Calculated properties

antiparallel bilayer of GaSe-type AlS on GaS midway between AbbA BaaB and AbbA CbbC stacking, stacking listed bottom to top, anions in uppercase, layers strained to a common in-plane lattice constant
functional: HSE06-D3(BJ) on r2SCAN+rVV10 geometries
remark: not checked against measurements
potential step (top vacuum minus bottom vacuum): 16.4 mV

an antiparallel bilayer of CdI2-type ZnBr2 on SnSe2 in AbC AcB stacking, sites lettered from the bottom, anions in capitals, strained to a common lattice
functional: rev-vdW-DF2
remark: not checked against measurements
potential step (top vacuum minus bottom vacuum): 127.9 mV
interlayer shear frequency ωS in the rigid-layer model: 14.3 cm-1
wavenumber of the rigid-layer breathing mode: 27.5 cm-1

a bilayer of ZrSSe (Se-Zr-S from the bottom) on SnSe2 midway between AbC AcB and AbC BaC stacking, sites lettered from the bottom, anions in capitals, strained to a common lattice
functional: optB86b-vdW
remark: not checked against measurements
potential step (top vacuum minus bottom vacuum): 11.9 mV

bilayer of GaSe-type Ga2SSe (S-Ga-Ga-Se from the bottom) on SnS2 midway between AbC AccA and AbC BaaB stacking, stacking listed bottom to top, anions in uppercase, layers strained to a common in-plane lattice constant
functional: rev-vdW-DF2
remark: not checked against measurements
potential step (top vacuum minus bottom vacuum): 307.4 mV

boron phosphide stacked AbA Ba on MoSSe whose Se, Mo and S planes run from the bottom up, stacking listed bottom to top, anions in uppercase, layers strained to a common in-plane lattice constant
functional: rev-vdW-DF2
remark: not checked against measurements
potential step (top vacuum minus bottom vacuum): -596.9 mV
interlayer shear frequency ωS in the rigid-layer model: 12.3 cm-1
wavenumber of the rigid-layer breathing mode: 54.5 cm-1

ZrSSe over PtSe2 (Se, Zr and S planes from the bottom up) at the AbC AbC/AbC BcA midpoint stacking, stacking listed bottom to top, anions in uppercase, layers strained to a common in-plane lattice constant
functional: optB86b-vdW
remark: not checked against measurements
potential step (top vacuum minus bottom vacuum): -31.7 mV

a bilayer of PtSSe (S-Pt-Se from the bottom) midway between AbC AbC and AbC BcA stacking, sites lettered from the bottom, anions in capitals
functional: HSE06-D3(BJ) on r2SCAN+rVV10 geometries
remark: not checked against measurements
potential step (top vacuum minus bottom vacuum): 1421.3 mV

SnSSe (S-Sn-Se from the bottom) on SnSe2 bilayer midway between AbC AcB and AbC BaC stacking, stacking listed bottom to top, anions in uppercase, layers strained to a common in-plane lattice constant
functional: HSE06-D3(BJ) on r2SCAN+rVV10 geometries
remark: not checked against measurements
potential step (top vacuum minus bottom vacuum): 283.2 mV

antiparallel bilayer of Sb2Te3 in AbCaB CbAcB stacking, sites labeled bottom to top, uppercase for anions and lowercase for cations
functional: HSE06-D3(BJ) on r2SCAN+rVV10 geometries
remark: not checked against measurements
potential step (top vacuum minus bottom vacuum): 43.3 mV

single-layer HfS2 capped with an oppositely oriented MgCl2 monolayer in the AbC AcB arrangement, stacking listed bottom to top, anions in uppercase, layers strained to a common in-plane lattice constant
functional: HSE06-D3(BJ) on r2SCAN+rVV10 geometries
remark: not checked against measurements
potential step (top vacuum minus bottom vacuum): 54.9 mV

antiparallel bilayer of CdI2-type ZnBr2 on GaSe midway between AbbA BaC and AbbA CbA stacking, stacking listed bottom to top, anions in uppercase, layers strained to a common in-plane lattice constant
functional: optB86b-vdW
remark: not checked against measurements
potential step (top vacuum minus bottom vacuum): 67.2 mV

bilayer of H-MoSTe (Te-Mo-S from the bottom) on MoSe2 midway between AbA BcB and AbA CaC stacking, stacking listed bottom to top, anions in uppercase, layers strained to a common in-plane lattice constant
functional: HSE06-D3(BJ) on r2SCAN+rVV10 geometries
remark: not checked against measurements
potential step (top vacuum minus bottom vacuum): -1497.6 mV

a bilayer of PtSSe (S-Pt-Se from the bottom) on HfS2 midway between AbC AcB and AbC BaC stacking, sites lettered from the bottom, anions in capitals, strained to a common lattice
functional: optB86b-vdW
remark: not checked against measurements
potential step (top vacuum minus bottom vacuum): 625.8 mV

parallel-oriented AlSe-on-ZrS2 heterobilayer (GaSe-type AlSe), AbC-AbbA, stacking listed bottom to top, anions in uppercase, layers strained to a common in-plane lattice constant
functional: HSE06-D3(BJ) on r2SCAN+rVV10 geometries
remark: not checked against measurements
potential step (top vacuum minus bottom vacuum): 44.0 mV

4L GaS (AbbA/CaaC/AccA/CaaC), sites labeled bottom to top, uppercase for anions and lowercase for cations
functional: HSE06-D3(BJ) on r2SCAN+rVV10 geometries
remark: not checked against measurements
potential step (top vacuum minus bottom vacuum): 6.5 mV
out-of-plane 2D polarization (positive upward): 0.058 pC/m

bilayer of GaSe-type Ga2SeTe (Se-Ga-Ga-Te from the bottom) midway between AbbA BaaB and AbbA CbbC stacking, sites labeled bottom to top, uppercase for anions and lowercase for cations
functional: optB86b-vdW
remark: not checked against measurements
potential step (top vacuum minus bottom vacuum): 664.9 mV

a bilayer of GaSe-type GaInS2 (S-Ga-In-S from the bottom) on ZrS2 in AbC BccB stacking, sites lettered from the bottom, anions in capitals, strained to a common lattice
functional: HSE06-D3(BJ) on r2SCAN+rVV10 geometries
remark: not checked against measurements
potential step (top vacuum minus bottom vacuum): -443.1 mV